Calculated properties

With DFT-r2SCAN, we obtain for cubic CoSi$_2$ (Fm$\bar{3}$m, #225) (fluorite lattice, [100] tensile loading under constant 8 GPa hydrostatic confinement, all other strains free to relax, stress and strain as increments from the hydrostatic preload) (remark: run without spin, though a magnetic state lies lower at the highest stress; past the first instability in r2SCAN) a length of the most stretched Si–Si bond at 60% tensile strain of 4.198 angstrom, a length of the most stretched Si–Si bond at 62.5% tensile strain of 4.263 angstrom, a length of the most stretched Si–Si bond at 65% tensile strain of 4.329 angstrom, a length of the most stretched Si–Si bond at 67.5% tensile strain of 4.395 angstrom and a length of the most stretched Si–Si bond at 70% tensile strain of 4.460 angstrom. With LAK on r2SCAN geometries, we obtain for an O atom (bonded to 3 In at 2.01 to 2.09 Å) in amorphous In-Zn oxide (In:Zn = 5:1) (defect-free, quenched sample 1) (remark: such values missed their lab check; a learned potential made the glass) a C_Q (e²qQ/h) of ¹⁷O of 5.63 MHz. With DFT-r2SCAN, we obtain for Mn on the Ga site neighboring a H interstitial in hexagonal GaN (charge +1, Cs symmetry, local vibrational mode: the 4th highest of 4, mostly of atoms other than the defect's H, in a phonon gap) (remark: its lab check passed, but had no case like this) a harmonic vibrational frequency of 478 cm-1, a harmonic vibrational frequency of the deuterated defect (H → D) of 453 cm-1 and a harmonic vibrational frequency with one ¹⁴N atom 1.02 Å from the defect's H replaced by ¹⁵N of 468 cm-1. With ωB97M-V//r2SCAN+rVV10, we obtain for an inhibitor layer of (dimethylamino)trimethylsilane (bound by SiMe3(NMe2) + H* → SiC3H9* + C2H7N) on amorphous InGaZnO$_4$ with 6.9 OH/nm² (surface cell area 1.16 nm²) (remark: r2SCAN+rVV10 missed its lab check on layers' densities and losses; one patch of a glass that a learned potential made; the slab has a lower form) a θ$_{sat}$, until sites run out or further molecules gain over 0.5 eV less than the first of 3.4 molecules per nm².